DFT results

compound  symmetry  case  method  remark  result
a-In-Zn-O (cation ratio In:Zn = 1:5)  -  Zn atom (bonded to 4 O; 2.57 Å from the defect) at interstitial H (charge +1; as a hydroxyl; nearest metals Zn at 2.4 Å, Zn at 2.4 Å, Zn at 2.6 Å, Zn at 2.7 Å and Zn at 2.7 Å)  DFT-r2SCAN  such values missed their lab check; a learned potential made the glass  ⁶⁷Zn quadrupole coupling constant (C_Q) -15.8 MHz; EFG asymmetry parameter η 0.29
In-doped SiGe (F-43m, 8.7×10²⁰ cm⁻³, 3.7% of Ge sites substituted)  -  long-range-ordered alloy, regularly spaced neutral dopants, constrained to the pristine r2SCAN cell, no SO coupling  HSE06 on r2SCAN geometries  not checked against measurements  free-hole density normalized to the dopant density (p/N_dop) 1; theoretical host Eg without dopants 1.100 eV
amorphous indium gallium zinc oxide with an atomic ratio of In:Ga:Zn = 2:1:2  -  In atom (bonded to 4 O and 1 H; to 5 O without the defect; 2.10 Å from the defect) at an O vacancy holding one H (charge +1; as H on metal; the missing O was bonded to 3 In; nearest metals In at 2.1 Å, In at 2.1 Å, In at 2.6 Å, In at 3.3 Å and Zn at 3.5 Å)  LAK on r2SCAN geometries  such values missed their lab check, which had only other elements; a learned potential made the glass; the sign means little, as η is near 1  quadrupole coupling constant C_Q of ¹¹⁵In 109 MHz
3C-silicon carbide  #216  yttrium at the carbon position (YC), net charge +3, off-centre Y in the optimised geometry  PBEsol (partly with r2SCAN force constants) + T-matrix  not checked against measurements; the defect's scattering is probably a little low; a weak resonance can come from the cell's size; from a small supercell, whose images affect the defect strongly  resonant frequency of phonon–defect scattering 2.9 THz
third transition state in the aqueous cleavage of the Si-N bond of Si(OH)3-N(SiH3)2 (a cluster model of silicon nitride) by F⁻  -  3 further explicit waters, etchant at 1 mol/L, associative path; at this point: Si-N breaks and H transfer  B3LYP-D4/C-PCM  -  Si–N distance to the leaving group 2.307 angstrom; magnitude of the imaginary wavenumber 157 cm-1
the gas-phase dissociative ionization e⁻ + BMe2(NH3) → BMe2 + NH3⁺ + 2 e⁻  -  -  CCSD(T)//ωB97X-D3(BJ)  not checked against measurements  0 K thermochemical limit for the reaction 10.96 eV
substrate-free 1L 2H-MoTe2 with one H adatom  -  -  r2SCAN+rVV10  the same atoms are lower as another defect; such values missed their lab check  trap level Et − Ev (+/0) 0.73 eV; trap depth Ec − Et (+/0) 0.44 eV; absolute (+1/0) transition level (vacuum level = 0) -4.35 eV; trap level Et − Ev (0/-) 1.17 eV; trap depth Ec − Et (0/-) 0.00 eV; absolute (0/-1) transition level (vacuum level = 0) -3.90 eV
hydroxylated monoclinic ZrO2(-111) with 4.5 bridging OH nm⁻²  -  reaction butanal → butanal* (bound by its C and its O), 1.33 nm² periodic slab model  rev-vdW-DF2//r2SCAN+rVV10  r2SCAN+rVV10 missed its lab check on barriers; includes a rearrangement of the surface  Ea from the adsorbed state 0.09 eV
amorphous indium gallium zinc oxide with an atomic ratio of In:Ga:Zn = 4:1:1  -  O atom (bonded to 2 In and 1 Zn; 2.89 Å from the defect) at an O vacancy (charge +2; the missing O was bonded to 3 In and 1 Zn; nearest metals In at 2.4 Å, In at 2.4 Å, In at 2.5 Å, Zn at 2.5 Å and Zn at 3.2 Å)  HSE06 on r2SCAN geometries  such values missed their lab check; a learned potential made the glass  ¹⁷O quadrupole coupling C_Q (eQV_zz/h) 5.98 MHz
pristine RuAl (110) facet  -  surface Ru atom (bonded to 6 Al and 4 Ru, and to P of the adsorbate; 0.1 Å above the adsorbate-free surface's top heavy atom) beside intact adsorbed PCl3, adsorbed at an areal density of 1.00/nm²  r2SCAN ΔSCF on r2SCAN+rVV10 geometries  its lab check passed, but had no case like this; at best metastable, as a reacted form is lower  Ru 3d5/2 chemical shift referenced to the substrate's own Ru 3d5/2 line 0.45 eV; Ru 3d5/2 BE shift from the substrate line (initial-state part only) 0.35 eV; relaxation contribution to the Ru 3d5/2 chemical shift with respect to the substrate peak 0.10 eV
diamond cubic silicon  -  complex of an interstitial oxygen atom and a monovacancy (O_i–Va_Si), lowest formation energy configuration for each q  DFT-HSE06  a charge isn't stable at this strain  charge transition level ε(0/-1) relative to the VBM at -2% biaxial strain in the (001) plane, most favorable defect orientation 1.031 eV
amorphous SiO2 with 4.1×10¹⁴ OH/cm²  -  reaction OH* + tBuCOOH → O2CtBu* + H2O (tBuCOOH = pivalic acid), lateral cell area 1.45 nm², under 10 Pa of gas  transition-state theory on HSE06-D3(BJ)//r2SCAN+rVV10  r2SCAN+rVV10 missed its lab check on sticking probabilities; one patch of a glass that a learned potential made; the saddle covers only part of the step; the slab has a lower form  log10 of the net turnover frequency in s⁻¹ at 150 °C, neglecting competing reactions -2.4; log10 of the net turnover frequency in s⁻¹ at 250 °C, neglecting competing reactions -1.7; log10 of the net turnover frequency in s⁻¹ at 350 °C, neglecting competing reactions -1.7; log10 of the net turnover frequency in s⁻¹ at 450 °C, neglecting competing reactions -1.7